DFT results

compound; symmetry; case; theory; remark; energy relative to the P3m1 order with 20% unlike pairs [meV/atom]
ordered Cd0.25Mg0.5Zn0.25S; P3m1; P3m1 order with 30% unlike pairs; SCAN+rVV10; doubtful: it includes the strain energy of another functional's geometry; 0.134
Hf2TiSiC4; P3m1; P3m1 order with 40% unlike pairs; DFT-r2SCAN; -; -44.35
Ga4NP2As; P3m1; P3m1 order with 40% unlike pairs; PET-OMAD-S (machine-learned potential); -; -3.855
WTiSi2C4; P3m1; P3m1 order with 30% unlike pairs; WC; doubtful: it includes the strain energy of another functional's geometry; 33.25
Ta2TiSi2C5; P3m1; P3m1 order with 10% unlike pairs; DFT-HSE06; doubtful: it includes the strain energy of another functional's geometry; -4.621
W2MoSiC4; P3m1; P3m1 order with 40% unlike pairs; PET-MAD-S 1.6 (machine-learned potential); -; -1.775
Y2H2BrI3; P-3m1; P-3m1 order with 20% unlike pairs; PET-OMAD-S (machine-learned potential); doubtful: it includes the strain energy of another functional's geometry; -0.039
ordered Mg0.25Cd0.25Hg0.5Se; P3m1; P3m1 order with 30% unlike pairs; DFT-PBEsol; -; 1.455
ordered Mg0.25Cd0.5Hg0.25Te; P3m1; P3m1 order with 30% unlike pairs; SevenNet-0 (machine-learned potential); -; -1.444
In2Ga3Al3As8; P3m1; P3m1 order with 0% unlike pairs; HSE12s; doubtful: it includes the strain energy of another functional's geometry; -0.920
HfWSi2C4; P3m1; P3m1 order with 40% unlike pairs; vdW-DF2; doubtful: it includes the strain energy of another functional's geometry; 71.98
ordered Zr0.75Ti0.25Sb0.5As0.5; P-3m1; P3m1 order with 5% unlike pairs; PET-MAD-S 1.6 (machine-learned potential); doubtful: a label or description may not fit the structure that was computed; 3.020
TaMoSi2C4; P3m1; P3m1 order with 10% unlike pairs; optB88-vdW; doubtful: it includes the strain energy of another functional's geometry; 11.14